DFT results

When a neutral missing Ge atom (v_Ge) (site 1 of 2) in ZrTiGe4O12 [C2, #5] (36-atom host supercell, chemical potentials taken from the elemental phases) is calculated with r²SCAN+D3(BJ), the formation energy is 10.29 eV.
When the (1 0 0) face of Sc-In-Al compound Sc5In2Al [I4/mmm, #139] (11.1 Å thick film) is calculated with HSE06 hybrid DFT (remark: doubtful: it includes the strain energy of another functional's geometry), the surface energy is 1.18 J/m².
When Ag substituting for Pd (5-fold site) in La2Pd3ZnSn4 [C222] (1 in 9) is calculated with r2SCAN meta-GGA, the density of states within about 0.4 eV of the Fermi level is 0.411 states/eV per atom.
When a neutral missing Hf atom (v_Hf) in hafnium titanium silicide (HfTiSi4) [F222, #22] (36-atom host supercell, chemical potentials taken from the elemental phases) is calculated with PET-OMAD-S (machine-learned potential), the formation energy is 3.68 eV.
We ran DFT (PBEsol) on the Ta-W-Mo compound Ta3W2Mo [P3m1, #156] and found that its density of states within about 0.4 eV of the Fermi level is 0.716 states/eV per atom.
When the (1 0 0) face of Cr-Ir-Rh compound CrIr2Rh [I-4m2, #119] (3.8 Å thick film) is calculated with r2SCAN meta-GGA (remark: doubtful), the mean distance to the nearest neighbour is 2.533 Å, the distance between the film's outermost nuclei is 2.459 Å and the shortest distance between two atoms is 2.466 Å.
When potassium indium gallium sulfide (K4In3GaS8) [P1, #1] is calculated with r2SCAN meta-GGA, the volume is 27.9 Å³ per atom.
When a (11-20)-oriented Al2B2P3As surface [P3m1, #156] (7.0 Å thick film) is calculated with r2SCAN meta-GGA, the ionization potential is 5.52 eV.
We ran DFT (PBEsol) on substitutional Ba on the La site (Ba_La) in La-Sc-Ir-Ga compound La2ScIr4Ga3 [C222, #21] (substituted fraction x = 1/6) and found that its density of states within about 0.4 eV of the Fermi level is 0.552 states/eV per atom.
When a 2D slab of AsSe2 [C2/m, #12] (5 layers thick) is calculated with r²SCAN+D3(BJ), the mean electron effective mass is 0.21 electron masses.
We ran rVV10 on WSeTe [C2/m, #12] and found that its density of states within about 0.2 eV of the Fermi level is 0.266 states/eV per atom.
We ran DFT (PBEsol) on a neutral Sc self-interstitial (Sc_i) in lanthanum scandium carbide (LaScC) [Pmmn, #59] (36-atom host supercell, chemical potentials taken from the elemental phases) and found that its formation energy is 0.74 eV.
When Ru substituting for Zr in La2Zr2O7 [Fd-3m] (1 in 8) is calculated with HSE06 hybrid DFT, the calculated widest gap near the Fermi level is 2.221 eV, the calculated gap between filled and empty levels is 2.221 eV, the net spin moment of the cell is 2 μB and the largest spin moment on one atom is 1.424 μB.
When the Fe-Rh-Pd compound FeRhPd [P4/nmm, #129] is calculated with HSE12, the density of states within about 0.2 eV of the Fermi level is 0.400 states/eV per atom, the spin polarisation near the Fermi level is -42.54 % and the largest spin moment on one atom is 3.666 μB.
We ran DFT-LDA on a (1 0 0)-oriented magnesium selenate surface [I-4, #82] (10.8 Å thick film) and found that its electron affinity is 5.18 eV.
We ran HSE06 hybrid DFT on a neutral missing S atom (v_S) (site 2 of 4) in CaB2S4 [Cc, #9] (42-atom host supercell, chemical potentials taken from the elemental phases) and found that its formation energy is 3.20 eV.